DFT results

With HSE06, we obtain for Bi17CmSb6Se36 [Pm] a calculated band gap of 1.15 eV.
Calculations on In2Se16Sn2Sr6Zn3 [I213] with r2SCAN+rVV10 yield a weighted surface energy γ̄ (Wulff shape) of 0.59 J m-2, a degree of flatness of the equilibrium particle shape of 1, a crystal elongation from the Wulff construction of 1, a sphericity Ψ of the equilibrium particle shape of 0.95 and a nanoparticle formation energy (size 5 nm) of -1.213 eV/atom.
With r²SCAN, we obtain for Ca4YSb3 [P-31m] a G of 26 GPa and a Young's modulus E of 66 GPa.
With a search for surface states (r2SCAN+rVV10), we obtain for ordered Cd0.2Zn0.8Te [P3m1] (remark: may differ on a face or cut of like energy) a calculated energy depth to which empty surface states extend into the bandgap of 0.00 eV, a calculated band gap narrowing due to occupied surface states of 0.00 eV and a calculated portion of the bandgap spanned by surface states of 0.00 eV.